Computed values

crystal & space group & case & theory & remark & result & experiment \\
\hline
In$_{2}$Co$_{2}$Sr & I4/mmm, tetragonal & keeping the SrIr$_{2}$In$_{2}$ lattice & r²SCAN+SOC & - & net moment 0.63 μB per atom & - \\
B19 RhMo & Pmma, orthorhombic & - & HSE06 & without LO-TO splitting & top optical phonon 226 cm⁻¹ & - \\
WO3 & P-421m & +1.5% biaxial strain in the (001) plane & SCAN+rVV10 & - & theoretical smallest direct gap 1.943 eV & unstrained WO3 (P21/c): smallest direct gap = 3.5 eV (direct optical gap, photoelectrochemical) \\
Zn$_{2}$HgCd$_{3}$Te$_{6}$ & P3m1, trigonal & - & HSE06 & - & lowest optical phonon at the zone centre (negative if imaginary) 18.91 cm⁻¹ & - \\
Hg$_{2}$PCl$_{2}$ & C2/m, monoclinic & - & WC & - & volume 23.5 Å³ per atom & - \\
Pt$_{3}$Cr$_{2}$ & I4/mmm, tetragonal & keeping the V$_{2}$Pt$_{3}$ lattice & PBEsol & - & density of states within about 0.2 eV of the Fermi level 1.014 states/eV per atom; spin polarisation near the Fermi level 12.37 %; largest spin moment on one atom 0.475 μB & - \\
Zn$_{3}$Mg$_{3}$SiO$_{8}$ & C2/m, monoclinic & - & r²SCAN & - & lowest optical phonon at the zone centre (negative if imaginary) 93.92 cm⁻¹; mean electronic relative permittivity 3.443; long-wavelength refractive index (mean over directions) 1.856 & - \\
CrSiTe$_{3}$ (chromium silicon telluride) & R$\bar{3}$, rhombohedral & uniaxial strain ε = +1.6% along [1$\bar{1}$00] & PET-OMat-S+D3(BJ) (machine-learned potential) & - & volume 26.1 Å³ per atom & - \\
ordered AgInSe$_{1.5}$S$_{0.5}$ & Pm, monoclinic & - & MS0 & - & energy of formation -0.36 eV per atom & - \\
B$_{3}$As$_{2}$Sb & Imm2, orthorhombic & (010)-plane biaxial strain: -2.4% & PBEsol & - & theoretical band gap 0.33 eV & - \\
ordered Si$_{0.5}$Ge$_{0.5}$ & P$\bar{6}$m2, hexagonal & - & HSE06 & - & theoretical smallest direct gap 1.288 eV & - \\
CuAu-type IrNb & - & -1.5% strain along the [100] axis, no transverse cell relaxation & PBEsol & - & lowest optical phonon at the zone centre (negative if imaginary) 157.3 cm⁻¹ & - \\
AlCuCOCl$_{4}$ & P$\bar{1}$, triclinic & +1% strain along the [100] axis, no transverse cell relaxation & rVV10 & - & lowest optical phonon at the zone centre (negative if imaginary) 29.71 cm⁻¹ & - \\
ZnNi$_{2}$TiLa & I$\bar{4}$m2, tetragonal & - & r²SCAN & - & density 7.087 g/cm³; mean distance to the nearest neighbour 2.598 Å; lattice constant a 3.943 Å; lattice constant c 11.14 Å; mean distance from the Ni site to its 5 nearest neighbours 2.501 Å & - \\
Ga$_{3}$In$_{3}$Sb$_{2}$As$_{3}$P & Cm, monoclinic & - & HSE06 & - & hole mass (harmonic mean over directions) 0.102 m_e; energy of mixing from In3Ga3Sb2P4 and In3Ga3Sb2As4 in the Cm structure 5.031 meV/atom & - \\
SrCa3Cu2 & P4mm & - & PET-MAD-S 1.6 (machine-learned potential) & - & shear modulus (Hill average) 16.44 GPa; Young's modulus (Hill average) 40.98 GPa; elastic constant C11 60.01 GPa; elastic constant C12 11.25 GPa; elastic constant C13 10.53 GPa; elastic constant C33 57.56 GPa & - \\